DFT results

When VW2N3 (P-62c, hexagonal) is calculated with LDA (remark: doubtful: the cell and its end members may not have kept one structure), the energy of mixing from WN and VN in the P-6m2 structure is -86.59 meV/atom.